First-principles data

fluorine-terminated bixbyite-type In2O3(111) with a F surface density of 3.4 nm⁻², reaction In* + F* + HI(g) → InI* + HF(g) at a top In atom (originally bonded to 3 O and 3 F), surface unit cell of 1.78 nm²
functional: rev-vdW-DF2//r²SCAN+rVV10
remark: not checked against measurements
reaction energy of the ligand uptake step: -0.60 eV

fluorinated α-phase Al2O3(0001) with 15.3 F per square nanometre, reaction Al* + F* + Hacnac(g) → Al(acnac)* + HF(g) (acnac = 4-iminopent-2-en-2-olate) at a top Al atom (originally bonded to 3 O and 3 F), surface unit cell of 1.37 nm²
functional: ωB97M-V//r²SCAN+rVV10
remark: not checked against measurements
reaction energy of the ligand uptake step: 1.45 eV

unmodified (-111) face of monoclinic-phase HfO2, reaction Hf(tfac)3* + Htfac(g) → Hf(tfac)4* + H* (on O) (tfac = trifluoroacetylacetonate) at a top Hf atom (originally bonded to 6 O), surface unit cell of 1.31 nm²
functional: rev-vdW-DF2//r²SCAN+rVV10
remark: not checked against measurements; a state may be metastable; crowded by its periodic images
reaction energy of the ligand uptake step: -1.55 eV

bare monoclinic ZrO2(-111), reaction Zr* + CF3COOH(g) → Zr(CF3COO)* + H* (on O) at a top Zr atom (originally bonded to 6 O), 1.33 nm² cell
functional: r²SCAN+rVV10
remark: not checked against measurements
reaction energy of the ligand uptake step: -2.89 eV

β-ZrF4(100) plus one ZrF4 formula unit, reaction Zr(C2H5)* + F* + Zn(C2H5)2(g) → Zr(C2H5)2* + ZnF(C2H5)(g) at the added Zr atom (originally bonded to 6 F), surface unit cell of 1.54 nm²
functional: ωB97M-V//r²SCAN+rVV10
remark: not checked against measurements
reaction energy of the ligand uptake step: 1.00 eV

α-AlF3 (01-12) surface with one additional AlF3 unit on it, reaction Al* + F* + SiI4(g) → AlI* + SiFI3(g) at the added Al atom (originally bonded to 5 F), surface unit cell of 1.92 nm²
functional: ωB97M-V//r²SCAN+rVV10
remark: not checked against measurements
reaction energy of the ligand uptake step: -0.12 eV

clean surface of amorphous HfO2, reaction Hf* + Hhfac(g) → Hf(hfac)* + H* (on O) at a top Hf atom (originally bonded to 5 O), surface unit cell of 1.19 nm²
functional: r²SCAN+rVV10
remark: not checked against measurements; one patch of a glass that a learned potential made
reaction energy of the ligand uptake step: -3.40 eV

uncovered (110) surface of SnO2 in the rutile structure, reaction Sn* + CF3COOH(g) → Sn(CF3COO)* + H* (on O) at a top Sn atom (originally bonded to 5 O), surface unit cell of 1.29 nm²
functional: r²SCAN+rVV10
remark: not checked against measurements; sensitive to the slab's thickness
reaction energy of the ligand uptake step: -3.15 eV

β-Si3N4(0001) with 6.0 F and 6.0 NH per nm², reaction Si* + F* + HCl(g) → SiCl* + HF(g) at a top Si atom (originally bonded to 3 N and 1 F), 1.50 nm² cell
functional: RPBE//r²SCAN+rVV10
remark: not checked against measurements
reaction energy of the ligand uptake step: 0.70 eV

amorphous HfF4, reaction Hf* + F* + HBr(g) → HfBr* + HF(g) at a top Hf atom (originally bonded to 6 F), 1.39 nm² cell
functional: RPBE//r²SCAN+rVV10
remark: not checked against measurements; one site of one small amorphous model
reaction energy of the ligand uptake step: 0.38 eV

β-ZrF4(-111), reaction Zr(CH3)3* + F* + CH4(g) → Zr(CH3)4* + HF(g) at a top Zr atom (originally bonded to 6 F), 1.80 nm² cell
functional: rev-vdW-DF2//r²SCAN+rVV10
remark: not checked against measurements
reaction energy of the ligand uptake step: 3.39 eV

MgF2(110), reaction MgBr* + F* + SiBr4(g) → MgBr2* + SiFBr3(g) at a top Mg atom (originally bonded to 5 F), 1.58 nm² cell
functional: rev-vdW-DF2//r²SCAN+rVV10
remark: not checked against measurements; a state may be metastable
reaction energy of the ligand uptake step: -0.06 eV

ScF3(100) at its fivefold site, reaction Sc* + F* + Sn(acac)2(g) → Sc(acac)* + SnF(acac)(g) at a top Sc atom (originally bonded to 5 F), 1.62 nm² cell
functional: RPBE//r²SCAN+rVV10
remark: not checked against measurements
reaction energy of the ligand uptake step: -0.72 eV

amorphous AlOF model, reaction AlBr2* + F* + HBr(g) → AlBr3* + HF(g) at a top Al atom (originally bonded to 4 F and 2 O), on a reconstructed surface, cell area 1.39 nm²
functional: rev-vdW-DF2//r²SCAN+rVV10
remark: not checked against measurements; a state may be metastable; one site of one small amorphous model
reaction energy of the ligand uptake step: 1.00 eV

(01-12) InF3, reaction In* + F* + CH3OH(g) → In(OCH3)* + HF(g) at a top In atom (originally bonded to 6 F), surface unit cell of 1.17 nm²
functional: r²SCAN+rVV10
remark: not checked against measurements
reaction energy of the ligand uptake step: 0.14 eV

LaF3(0001), reaction La(OCH3)2* + F* + CH3OH(g) → La(OCH3)3* + HF(g) at a top La atom (originally bonded to 9 F), 1.33 nm² cell
functional: RPBE//r²SCAN+rVV10
remark: not checked against measurements
reaction energy of the ligand uptake step: 1.03 eV

amorphous GaF3 model, reaction Ga* + F* + Al(CH3)3(g) → Ga(CH3)* + AlF(CH3)2(g) at a top Ga atom (originally bonded to 5 F), surface unit cell of 1.39 nm²
functional: RPBE//r²SCAN+rVV10
remark: not checked against measurements; one site of one small amorphous model
reaction energy of the ligand uptake step: -1.75 eV

fluorinated bixbyite Y2O3(111), with 3.1 F per nm², reaction YCl* + F* + HCl(g) → YCl2* + HF(g) at a top Y atom (originally bonded to 3 O and 3 F), 1.94 nm² cell
functional: r²SCAN+rVV10
remark: not checked against measurements; a state may be metastable
reaction energy of the ligand uptake step: 0.06 eV

Ga2O3(010) (β phase, bare surface), reaction Ga* + Hhfac(g) → Ga(hfac)* + H* (on O) at a top Ga atom (originally bonded to 3 O), surface unit cell of 1.37 nm²
functional: ωB97M-V//r²SCAN+rVV10
remark: not checked against measurements; the surface is metastable, as it has a lower form
reaction energy of the ligand uptake step: -3.26 eV

(10-14) CoCl2, reaction Co* + Cl* + HBr(g) → CoBr* + HCl(g) at a top Co atom (originally bonded to 5 Cl), surface unit cell of 1.49 nm²
functional: rev-vdW-DF2//r²SCAN+rVV10
remark: not checked against measurements
reaction energy of the ligand uptake step: -0.15 eV

uncovered (110) surface of TiO2 in the rutile structure, reaction Ti(OCH3)2* + CH3OH(g) → Ti(OCH3)3* + H* (on O) at a top Ti atom (originally bonded to 5 O), surface unit cell of 1.15 nm²
functional: ωB97M-V//r²SCAN+rVV10
remark: not checked against measurements; a state may be metastable; sensitive to the slab's thickness; the last uptake includes an O atom's return to its site
reaction energy of the ligand uptake step: -1.69 eV

(010) YF3, reaction YH2* + F* + SiH4(g) → YH3* + SiH3F(g) at a top Y atom (originally bonded to 8 F), surface unit cell of 1.66 nm²
functional: r²SCAN+rVV10
remark: not checked against measurements
reaction energy of the ligand uptake step: 1.31 eV

fluorinated wurtzite ZnO(10-10), with 11.9 F per nm², reaction Zn(NH3)* + NH3(g) → Zn(NH3)2* at a top Zn atom (originally bonded to 4 F and 1 O), 1.34 nm² cell
functional: HSE06-D3(BJ)//r²SCAN+rVV10
remark: not checked against measurements; the surface is metastable, as it has a lower form
reaction energy of the ligand uptake step: -1.24 eV

amorphous SiO2 (4.1 F nm⁻²), reaction Si* + F* + CH3OH(g) → Si(OCH3)* + HF(g) at a top Si atom (originally bonded to 3 O and 1 F), surface unit cell of 1.45 nm²
functional: r²SCAN+rVV10
remark: not checked against measurements; one patch of a glass that a learned potential made
reaction energy of the ligand uptake step: 0.32 eV